First-principles data

Be₄CdS₃Se₂(112̄0) [R3m], 3.6 Å thick / r²SCAN+D4 / ionization potential: 6.6 eV
GaInN₂(112̄0) [P3m1], 10.1 Å thick / WC / ionization potential: 5.4 eV
NiCu2 [Fm-3m], Co substituting for Ni, 1 in 8 / r²SCAN (remark: doubtful) / substitution energy: 0.4 eV
Hf2TiSe6 [C2/m], sheet, 1 layer / r²SCAN+rVV10 (remark: doubtful: it includes the strain energy of another functional's geometry) / energy of formation: -1.4 eV per atom